Calculated properties

* Fe3NiSb4 (P2/m): DFT (r2SCAN) C11 152 GPa, C12 47.8 GPa, C13 44.3 GPa, C22 142 GPa, C23 65.8 GPa, C33 133 GPa
* CaMg₃₀CoO₃₂ (P4/mmm, no. 123): r²SCAN+U C11 303 GPa, C12 95.0 GPa, C13 95.7 GPa, C33 306 GPa, C44 148 GPa, C66 147 GPa
* LaY₂Mg₅ (I4/mmm, no. 139): DFT (r2SCAN) C11 82.4 GPa, C12 4.4 GPa, C13 32.0 GPa, C33 59.9 GPa, C44 39.3 GPa, C66 14.7 GPa
* MnAl₂SeS₃ (P1, no. 1): DFT (r2SCAN) C44 35.3 GPa, C55 35.7 GPa, C66 29.9 GPa, C14 0.6 GPa, C15 -2.5 GPa, C16 3.5 GPa
* SrMgZnSi2 (I-4m2): DFT (r2SCAN) C11 121 GPa, C12 30.5 GPa, C13 33.4 GPa, C33 124 GPa, C44 51.3 GPa, C66 36.8 GPa
* LaMn4Si2 (P42/mnm): DFT (r2SCAN) C11 140 GPa, C12 52.8 GPa, C13 45.4 GPa, C33 154 GPa, C44 77.7 GPa, C66 75.0 GPa
* SrSnVO5 (C2/c): r²SCAN+U (remark: elastically unstable) C46 32.4 GPa
* La₂Ag₃Zn₄In (P-4m2, no. 115): DFT (r2SCAN) C11 91.9 GPa, C12 60.0 GPa, C13 69.5 GPa, C33 89.2 GPa, C44 24.2 GPa, C66 7.1 GPa